Computed values

When zircon-type yttrium phosphate is calculated with MACE-MPA-0 (machine-learned potential), the ΔEf is -3.20 eV per atom.
We ran r²SCAN on GePb3 in P2/m, #10 and found that its volume per atom is 29.3 A^3/atom.
We ran GGA-PBE on Mg2HfGeO6 in R3 (+2.25% biaxial strain in the (0001) plane, other dimensions held) and found that its average nearest-neighbour interatomic distance is 2.008 Å, its smallest first-neighbour distance of hafnium is 2.066 Å and its longest Hf–X distance (X = first-shell neighbor) is 2.187 Å.
We ran GGA-PBE on Ga2Al2N3P in Cm and found that its density of states N(E) averaged over approximately EF ± 0.2 eV is 0.027 states/eV per atom.